crystal	space group	case	theory	remark	result
Na2ThBrCl5	Cm, No. 8	-	rVV10	-	V/N 29.1 Å^3/atom
In2AlGaTeSe3	Cm	-	PET-MAD-S 1.6 (machine-learned potential)	-	K0 21 GPa
MgRhPdGa	F-43m, No. 216	-	HSE06	-	V/N 14.3 Å^3/atom
Mg2SSe	P-4m2, No. 115	+0.5% biaxial strain in the (100) plane	PBEsol+D3	-	theoretical lowest direct bandgap 2.513 eV
Cd2Hg2SSe3	P3m1	-	MACE-MPA-0 (machine-learned potential)	-	V/N 29.7 Å^3/atom
Ga4AlN2As3	R3m, No. 160	-	r2SCAN	-	N(E) within ~0.2 eV of EF 0.092 states/eV per atom
Li2MgGeSeS3	P1, No. 1	-	PBEsol	-	mean electronic dielectric constant ε∞ 4.793; directionally averaged long-wavelength refractive index 2.189
In6NP4As	R3, No. 146	-2% biaxial strain in the (0001) plane	SevenNet-l3i5+D3(BJ) (machine-learned potential)	-	lowest Γ-point phonon frequency excluding acoustic modes (imaginary reported as negative) 54.56 cm⁻¹
HfMo2CN2	I4mm	-	MACE-MPA-0 (machine-learned potential)	without LO-TO splitting	top zone-centre optical mode 572 cm⁻¹
Ca2MoInN	P4/mmm, No. 123	-	PBEsol	-	V/N 19.5 Å^3/atom
Rh2NiAl	P4/mmm	-	HSEsol	-	theoretical energy band gap 0.00 eV
CrRh5	Cmmm	-	r2SCAN	-	lowest Γ-point phonon frequency excluding acoustic modes (imaginary reported as negative) 140.6 cm⁻¹